When CO2 adsorbed on amorphous InGaZnO4 with 6.9 OH per nm² (coverage 0.86 per nm², reacted: CHO3 (with OH from the surface, on In and Zn)) is calculated with RPBE-D3//r²SCAN+rVV10 (remark: not checked against measurements; one small patch, and a learned potential made the glass; the surface is metastable, as it has a lower form; other products may be lower), the reactive adsorption energy from the gas (negative if exothermic) is -0.37 eV.